FePd₂Cu (No. 139), 90° magnetic spiral by HSE06 -> largest spin moment on one atom 3.615 μB, energy relative to the parallel start 65.81 meV per Fe atom
Cs2FeBrF6 (I4/mmm), spins alternating (001) planes by r²SCAN -> largest spin moment on one atom 4.217 μB, energy relative to the ferromagnetic start -0.28 meV per Fe atom
Cr4CoGaS8 (F-43m) by BEEF-vdW -> largest spin moment on one atom 2.831 μB
SrBiFeNbO6 (R3), -1.5% biaxial strain in the (0001) plane by PBEsol+SOC -> largest spin moment on one atom 3.560 μB, largest orbital moment on one atom, in size 0.085 μB
MnTi₃O₈ (No. 166) by rev-vdW-DF2 -> largest spin moment on one atom 2.708 μB, median energy of the optical transitions 5.106 eV
AcFeO₆Br (No. 149), in the unit cell of AcFeO₆I by MGGAC (remark: doubtful) -> largest spin moment on one atom 1.790 μB
C₁₀H₈Br₂F₂Sb₂Ni (No. 2) by HSE06 -> largest spin moment on one atom 1.361 μB
KUF6 (R-3) by HSE06 -> largest spin moment on one atom 0.855 μB
Am₂O₂BrCl (No. 99), +2% (100) biaxial strain by PBEsol -> largest spin moment on one atom 6.032 μB, energy relative to the unstrained cell 3.989 meV/atom, mean in-plane stress, positive in tension 1.923 GPa
CsOsBr6 (R-3m) by rSCAN -> largest spin moment on one atom 2.081 μB
YbFe2Ge2 (I4/mmm), spins alternating (001) planes by BLYP (remark: 4f moments left out) -> largest spin moment on one atom 1.693 μB
ZnMn₂TiO₆ (No. 146), -0.75% (0001) biaxial strain by r²SCAN -> largest spin moment on one atom 4.129 μB, energy relative to the unstrained cell 1.370 meV/atom, mean in-plane stress, positive in tension -2.891 GPa
KFeF₆ (No. 148) by vdW-DF-cx -> largest spin moment on one atom 2.280 μB
MnTiCl₆ (No. 148), shear strain of +3.38% between the [112̄0] and [0001] directions by PBEsol+SOC -> largest spin moment on one atom 4.371 μB, largest orbital moment on one atom, in size 0.003 μB
W₃NiB₃ (No. 63) by PBE -> largest spin moment on one atom 0.000 μB
trirutile Ta₂VO₆ by r2SCANh (remark: not the ground state) -> largest spin moment on one atom 2.508 μB
VSn₂PtSe₈ (No. 156), [0001] axis strained by +1.6%, remaining dimensions unchanged by HSE06 -> largest spin moment on one atom 1.532 μB
LiLa2FeO6 (R-3), +1.5% uniaxial strain along [0001] by mBJ (remark: not the ground state) -> largest spin moment on one atom 2.409 μB
europium hydride chloride (No. 129), [110] axis strained by +1%, remaining dimensions unchanged by PBE0 -> largest spin moment on one atom 6.818 μB
Cu₂SnSiCl₁₂ (No. 2) by LDA+U -> largest spin moment on one atom 0.488 μB
Sr2CrTaO6 (P4/mbm), spins alternating (100) planes by WC -> largest spin moment on one atom 2.433 μB
MnGe₄S₅ (No. 79) by HSE06 (remark: not the ground state) -> largest spin moment on one atom 4.462 μB
MgMn₄S₄Te (No. 119) by TASK -> largest spin moment on one atom 4.565 μB
ErZrBi (No. 129) by r2SCAN+SOC -> largest spin moment on one atom 2.529 μB, largest orbital moment on one atom, in size 1.964 μB
CoFeBi₂O₈ (No. 65), +0.75% (100) biaxial strain by HSE06 -> largest spin moment on one atom 2.453 μB
MnCN2 (P-6m2) by PBEsol -> largest spin moment on one atom 3.981 μB
Gd₃Cu₃Ga₈ (No. 71) by PBE+U -> largest spin moment on one atom 6.960 μB
C₈H₃₂B₆CrO₂ (No. 14) by r2SCAN+rVV10 (remark: not the ground state; doubtful: the run may have ended in a false, metastable or unconverged electronic or spin state) -> largest spin moment on one atom 1.622 μB
Sr₂UCu₂S₅ (No. 12), shear strain of +4.5% between the [001] and [010] directions by HSE06 -> largest spin moment on one atom 2.050 μB
MnS₆F₂ (No. 12), -3.6% (010) biaxial strain, out-of-plane dimension fixed by rev-vdW-DF2 -> largest spin moment on one atom 4.420 μB, energy relative to the unstrained cell 18.09 meV/atom, mean in-plane stress, positive in tension -4.391 GPa
HoSBr (No. 59), in the unit cell of HoSI by rev-vdW-DF2 -> largest spin moment on one atom 3.744 μB
MnAg₃Se₄ (No. 121), AFM, alternating (110) planes by EV93 -> largest spin moment on one atom 2.334 μB